Computed values

At the r2SCAN level, In$_2$IrRh [Pmmm] shows a reflectance (450 nm) of 44 %, a reflectance (550 nm) of 47 %, a reflectance (633 nm) of 50 % and a reflectance (650 nm) of 51 %. According to r2SCAN, Cu$_5$Pt$_3$ [Cmmm] has a nearest neighbours (Pt–Cu) of 2.57 Å and a nearest neighbours (Cu–Cu) of 2.62 Å. According to r2SCAN, Al$_6$Mn$_6$Ti [Imm2] has a nearest neighbours (Mn–Mn) of 2.46 Å, a nearest neighbours (Mn–Al) of 2.57 Å and a nearest neighbours (Ti–Al) of 2.85 Å. According to r2SCAN+U+rVV10, NiReF6 [P-1] has a mean electron effective mass of 7.30 m_e. At the r2SCAN level, Pd2US4 (palladium uranium sulfide) [I4_1/a] shows a field gradient Vzz (S) of -7.56 ×10²¹ V/m², a field gradient's asymmetry (S) of 0.81, a quadrupole coupling size (S) of 12.7 MHz and a highest NQR line (S) of 7.00 MHz. At the r2SCAN+rVV10 level, Mn$_2$Rb$_3$Se$_4$ [C2/c] shows a field gradient Vzz (Mn) of 4.26 ×10²¹ V/m², a field gradient's asymmetry (Mn) of 0.27, a quadrupole coupling size (Mn) of 34.0 MHz and a highest NQR line (Mn) of 10.1 MHz. At the r2SCAN level, ScGd$_3$O$_6$ [R-3] shows a mean electron effective mass of 0.92 m_e. At the r2SCAN+rVV10 level, YPbNaCl$_6$ [P-31c] shows an electron density of states mass of 2.6 m_e, an effective density of conduction states at 300 K of 1.1e+20 per cm³, a distance to the next conduction band of 0.15 eV, a hole mass of 0.84 m_e, a hole density of states mass of 0.79 m_e and an effective density of valence states at 300 K of 1.8e+19 per cm³.